{"compound": "a-SiN1.222 (2.714 g/cc)", "method": "r2SCAN+rVV10", "remark": "a learned potential made the glass; this method failed its lab check; its conductivities tend to be low", "Allen-Feldman thermal conductivity at 300 K [W/(m K)]": 1.27, "thermal diffusivity at 300 K [mm²/s]": 0.660}
{"compound": "amorphous CoTaB alloy (atomic ratio Co:Ta:B = 77:16:7)", "method": "DFT-r2SCAN", "remark": "a learned potential made the glass", "density [g/cm³]": 10.8}